DFT (r2SCAN) gives WNi3MgZn in I4/mmm a calculated band gap E_g of 0.00 eV.